DFT results

With DFT (LDA), we obtain for LiH2OCl in #51 a bulk modulus B of 38 GPa.

With MACE-MPA-0 (machine-learned potential), we obtain for Hg2ZnTe3 in #139 a bulk modulus B of 42 GPa.

With EAM (force field), we obtain for Fe2Co3PdNi2 in Cmmm a bulk modulus B of 155 GPa.

Calculations on Pd2Si3 in #194 (on the lattice of Pd2Ge3) with PET-OMAD-S (machine-learned potential) yield a bulk modulus B of 89 GPa.